DFT (r2SCAN) gives amorphous TaN (without spin, neighbours within 0.45 Å of the summed covalent radii) (remark: a learned potential made the glass) a mean d(N-Ta) of 2.18 Å and an average Ta–Ta bond length of 3.17 Å.